- a-Al₂O₃ (7.2 OH/nm²), reaction MeSH → SMe* + H* (by S-H scission; MeSH = methanethiol), 1.11 nm² cell: r²SCAN+rVV10 (remark: one patch of a glass that a learned potential made; the slab has a lower form) q_Bader of the reacting Al atom at the transition state 2.58 e, q_Bader of the reacting O atom at the transition state -1.58 e, q_Bader of the reacting S atom at the transition state -0.63 e, q_Bader of the reacting H atom at the transition state 0.48 e
- a-SiO₂ (4.1 OH/nm²), reaction O-H* + AlMe2(OiPr) → O-AlMe(OiPr)* + CH4 (AlMe2(OiPr) = isopropoxodimethylaluminium), 1.45 nm² cell: r²SCAN+rVV10 (remark: one patch of a glass that a learned potential made; the slab has a lower form) q_Bader of the reacting Al atom at the transition state 2.48 e, q_Bader of the reacting C atom at the transition state -0.73 e
- α-AlF₃, (112̄0) surface, ligand transfer F* + HCl → Cl* + HF, which hands Cl to a top Al atom (originally bonded to 5 F), 1.39 nm² cell: r²SCAN+rVV10 q_Bader(Al, reacting atom) at the TS 2.64 e, q_Bader(F, reacting atom) at the TS -0.80 e, q_Bader(H, reacting atom) at the TS 0.53 e, q_Bader(Cl, reacting atom) at the TS -0.56 e